Bi4Ta2O11 (P-1) | DFT (r2SCAN) | mean phonon frequency (Bi): 101 cm-1 | mean phonon frequency (Ta): 175 cm-1 | mean phonon frequency (O): 386 cm-1
CuInSSe (R3m, No. 160) | DFT (r2SCAN) | mean phonon frequency (Cu): 117 cm-1 | mean phonon frequency (In): 114 cm-1 | mean phonon frequency (Se): 155 cm-1 | mean phonon frequency (S): 237 cm-1
FeIn2Se3Te (P1, No. 1) | r²SCAN+rVV10 | mean phonon frequency (Fe): 167 cm-1 | mean phonon frequency (In): 120 cm-1 | mean phonon frequency (Te): 107 cm-1 | mean phonon frequency (Se): 140 cm-1
orthorhombic GdInO3 | DFT (r2SCAN) | mean phonon frequency (Gd): 126 cm-1 | mean phonon frequency (In): 183 cm-1 | mean phonon frequency (O): 391 cm-1